DFT results

Sc3RuC4 in Immm, no spin / r2SCAN / formation energy: -0.58 eV per atom
SnO₂ in Pnma, #62 / r2SCAN / change of the mean refractive index with pressure: 3.46 10⁻³ per GPa / largest Brillouin figure n⁷p²/ρv: 192.5 10⁻⁹ m² s/kg